PBEsol+DMFT gives FeCo3B4 [Cm] a long-time d-shell moment in the paramagnet (maximum over sites) of 0.429 μ_B, a maximum equal-time d-shell moment of 1.724 μ_B and a mass enhancement factor of 1.544.
PBEsol+DMFT predicts that VNiSi [Pnma] has a long-time d-shell moment in the paramagnet (maximum over sites) of 0.358 μ_B, a maximum equal-time d-shell moment of 1.927 μ_B and a mass enhancement factor of 1.363.
PBEsol+DMFT gives CoAgAl5 [Cm] a long-time d-shell moment in the paramagnet (maximum over sites) of 0.342 μ_B, a maximum equal-time d-shell moment of 1.381 μ_B and a mass enhancement factor of 1.421.
PBEsol+DMFT gives Hf2Ru [P4/mmm] a long-time d-shell moment in the paramagnet (maximum over sites) of 0.059 μ_B, a maximum equal-time d-shell moment of 1.460 μ_B and a mass enhancement factor of 1.024.
PBEsol+DMFT predicts that a slab model of the (10-10) surface of WRu5 (~8 Å slab cut parallel to {11-20} of the hexagonal parent structure, with Co occupying the outermost Ru sites) has a long-time d-shell moment in the paramagnet (maximum over sites) of 1.051 μ_B, a maximum equal-time d-shell moment of 1.695 μ_B and a mass enhancement factor of 2.132.
PBEsol+DMFT predicts that Ti4Ni2P3 [Amm2] has a long-time d-shell moment in the paramagnet (maximum over sites) of 0.115 μ_B, a maximum equal-time d-shell moment of 1.631 μ_B and a mass enhancement factor of 1.193.
PBEsol+DMFT gives TaRh2Al [I4/mmm] a long-time d-shell moment in the paramagnet (maximum over sites) of 0.014 μ_B, a maximum equal-time d-shell moment of 1.215 μ_B and a mass enhancement factor of 1.058.
PBEsol+DMFT predicts that Co3IrGa4 [Pmmm] has a long-time d-shell moment in the paramagnet (maximum over sites) of 0.286 μ_B, a maximum equal-time d-shell moment of 1.388 μ_B and a mass enhancement factor of 1.549.
PBEsol+DMFT predicts that the (110) surface of CoPt2Cu [P4/mmm] (5.7 Å film) has a long-time d-shell moment in the paramagnet (maximum over sites) of 1.881 μ_B and a maximum equal-time d-shell moment of 2.019 μ_B.
PBEsol+DMFT gives Sc substituting for V (site 1 of 3) in V5S8 [C2/m] (1 in 10) a long-time d-shell moment in the paramagnet (maximum over sites) of 2.031 μ_B and a maximum equal-time d-shell moment of 2.446 μ_B.
PBEsol+DMFT predicts that Cr2In4SeS7 [Cm] has a long-time d-shell moment in the paramagnet (maximum over sites) of 3.503 μ_B and a maximum equal-time d-shell moment of 3.692 μ_B.
PBEsol+DMFT predicts that HMnCl3 [P-1] (remark: not the ground state) has a long-time d-shell moment in the paramagnet (maximum over sites) of 4.869 μ_B and a maximum equal-time d-shell moment of 4.882 μ_B.
PBEsol+DMFT predicts that MnBi2GeS6 [R3] (remark: not the ground state) has a long-time d-shell moment in the paramagnet (maximum over sites) of 3.652 μ_B and a maximum equal-time d-shell moment of 3.834 μ_B.
PBEsol+DMFT gives Co3Ni4Cu [P4mm] a long-time d-shell moment in the paramagnet (maximum over sites) of 1.052 μ_B and a maximum equal-time d-shell moment of 1.674 μ_B.
PBEsol+DMFT gives Si substituting for Cr in Cr2AlC MAX phase [P63/mmc] (1 in 16) a long-time d-shell moment in the paramagnet (maximum over sites) of 0.703 μ_B and a maximum equal-time d-shell moment of 2.060 μ_B.
PBEsol+DMFT gives the (10-10) surface of La2Fe3 [P-3m1] (10.5 Å film) a long-time d-shell moment in the paramagnet (maximum over sites) of 1.588 μ_B and a maximum equal-time d-shell moment of 2.262 μ_B.
PBEsol+DMFT gives a neutral Ir vacancy in Fe3Ir [R-3m] (32-atom cell) a long-time d-shell moment in the paramagnet (maximum over sites) of 2.394 μ_B and a maximum equal-time d-shell moment of 2.706 μ_B.
PBEsol+DMFT predicts that Mn3Ni [I4/mmm] has a long-time d-shell moment in the paramagnet (maximum over sites) of 1.065 μ_B and a maximum equal-time d-shell moment of 2.315 μ_B.
PBEsol+DMFT gives Pd3B [P6322] a long-time d-shell moment in the paramagnet (maximum over sites) of 0.000 μ_B, a maximum equal-time d-shell moment of 0.771 μ_B and a mass enhancement factor of 1.036.
PBEsol+DMFT predicts that a neutral vacancy on the fluorine sublattice in SrMn2F6 [P-31m] (27-site supercell) has a long-time d-shell moment in the paramagnet (maximum over sites) of 4.920 μ_B and a maximum equal-time d-shell moment of 4.928 μ_B.
PBEsol+DMFT predicts that Heusler Co2MnGa has a long-time d-shell moment in the paramagnet (maximum over sites) of 3.242 μ_B and a maximum equal-time d-shell moment of 3.464 μ_B.
PBEsol+DMFT predicts that CrAlSe3 [Cmc21] has a long-time d-shell moment in the paramagnet (maximum over sites) of 3.258 μ_B and a maximum equal-time d-shell moment of 3.453 μ_B.
PBEsol+DMFT predicts that a neutral O vacancy in LiMnO2 [Fddd] (32-atom cell) has a long-time d-shell moment in the paramagnet (maximum over sites) of 4.691 μ_B and a maximum equal-time d-shell moment of 4.725 μ_B.
PBEsol+DMFT gives CoNi3Al4 [Cmmm] a long-time d-shell moment in the paramagnet (maximum over sites) of 0.295 μ_B and a maximum equal-time d-shell moment of 1.334 μ_B.
PBEsol+DMFT gives Fe substituting for Te (6-fold site) in Te4O9 [R-3] (1 in 8) a long-time d-shell moment in the paramagnet (maximum over sites) of 2.968 μ_B and a maximum equal-time d-shell moment of 3.225 μ_B.
PBEsol+DMFT gives NbCr2Se5S [Cm] a long-time d-shell moment in the paramagnet (maximum over sites) of 2.917 μ_B and a maximum equal-time d-shell moment of 3.212 μ_B.
PBEsol+DMFT gives TiPt8 [I4/mmm] a long-time d-shell moment in the paramagnet (maximum over sites) of 0.033 μ_B and a maximum equal-time d-shell moment of 1.542 μ_B.
PBEsol+DMFT predicts that a neutral vacancy on the oxygen sublattice in Ti5Si3O [P63/mcm] (36-site supercell) has a long-time d-shell moment in the paramagnet (maximum over sites) of 0.189 μ_B and a maximum equal-time d-shell moment of 1.651 μ_B.
PBEsol+DMFT gives Cs2RbCrF6 [Fm-3m] a long-time d-shell moment in the paramagnet (maximum over sites) of 2.927 μ_B and a maximum equal-time d-shell moment of 3.010 μ_B.
PBEsol+DMFT predicts that BaCrS3 (10-10) [P63/mmc] (11.4 Å thick film) has a long-time d-shell moment in the paramagnet (maximum over sites) of 2.098 μ_B and a maximum equal-time d-shell moment of 2.610 μ_B.
PBEsol+DMFT gives a slab model of the (10-10) surface of RbVBr3 (~13 Å thick) a long-time d-shell moment in the paramagnet (maximum over sites) of 2.953 μ_B and a maximum equal-time d-shell moment of 3.046 μ_B.
PBEsol+DMFT gives an atomically thin sheet of MgMn2Cl6 [C2/m] (layer number N = 1) (remark: not the ground state) a long-time d-shell moment in the paramagnet (maximum over sites) of 4.869 μ_B and a maximum equal-time d-shell moment of 4.882 μ_B.